α-cristobalite SiO$_2$ cut along the (101) plane and hydroxylated to 4.9 Q³ Si–OH groups per nm², etch step (*O)SiF2(CH3) + H2O(g) → *OH + SiF2(CH3)(OH)(g) (H2O breaking the last Si-O back bond), supercell cross-section 1.63 nm² | transition-state theory on HSE06-D3(BJ)//r2SCAN+rVV10 with a CCSD(T) cluster correction (remark: r2SCAN+rVV10 missed its lab check on barriers) | log10 of the forward rate per vacant site (s⁻¹) from the gas at a reactant partial pressure of 1 Torr and 25 °C: -17.0 | log10 of the forward rate per vacant site (s⁻¹) from the gas at a reactant partial pressure of 1 Torr and 250 °C: -9.1 | log10 of the forward rate per vacant site (s⁻¹) from the gas at a reactant partial pressure of 1 Torr and 600 °C: -4.8 | log₁₀[k(25 °C)/s⁻¹] for reaction from the adsorbed complex: -16.4 | log₁₀[k(250 °C)/s⁻¹] for reaction from the adsorbed complex: -4.4 | log₁₀[k(600 °C)/s⁻¹] for reaction from the adsorbed complex: 2.0
Cl/Ge(100)-(2×1) with Cl-Ge-Ge-Cl dimers, etch step (*Ge)2GeCl2 + HF(g) → (*Ge)GeCl2F + *GeH (HF breaking the Ge-Ge back bond; once the site has reacted with 1 Cl2), supercell cross-section 1.28 nm² | transition-state theory on rev-vdW-DF2//r2SCAN+rVV10 (remark: r2SCAN+rVV10 missed its lab check on barriers; includes the strain of a crowded layer) | log10 of the forward rate per vacant site (s⁻¹) from the gas at a reactant partial pressure of 1 Torr and 25 °C: -3.4 | log10 of the forward rate per vacant site (s⁻¹) from the gas at a reactant partial pressure of 1 Torr and 250 °C: -0.2 | log10 of the forward rate per vacant site (s⁻¹) from the gas at a reactant partial pressure of 1 Torr and 600 °C: 1.6 | log₁₀[k(25 °C)/s⁻¹] for reaction from the adsorbed complex: 2.1 | log₁₀[k(250 °C)/s⁻¹] for reaction from the adsorbed complex: 7.2 | log₁₀[k(600 °C)/s⁻¹] for reaction from the adsorbed complex: 9.9